{"compound": "Cs2ClF", "space_group": "P4/mmm", "method": "SevenNet-l3i5+D3(BJ) (machine-learned potential)", "remark": "doubtful: the cell and its end members may not have kept one structure", "CsF–CsCl mixing energy (Fm3̄m endmembers as reference) [meV per atom]": 75.98}